* hydroxylated monoclinic ZrO2(-111) facet bearing 4.5 bridging OH groups per square nanometer, tetrakis(dimethylamido)zirconium adsorbed on a full inhibitor layer of acetylacetone (enol) (bound by Hacac + OH* → C5H7O2* + H2O; 3.0 per nm²), 1.33 nm² cell: r2SCAN+rVV10 shortest distance from the molecule's Zr to an inhibitor's H 3.10 Å, height of the precursor's Zr above the undisturbed layer's top heavy atom 3.1 Å, net Bader charge of the adsorbed molecule 0.02 e
* clean W(110), ZrCl4 adsorbed on a full inhibitor layer of butanethiol (bound by BuSH → C4H9S* + ½ H2; 6.1 per nm²), less one molecule per cell,, 1.48 nm² cell: r2SCAN+rVV10 (remark: it binds more strongly between the inhibitors; the reference layer relaxed to a lower form) shortest distance from the molecule's Zr to an inhibitor's H 3.36 Å, height of the precursor's Zr above the undisturbed layer's top heavy atom 1.4 Å, net Bader charge of the adsorbed molecule -0.23 e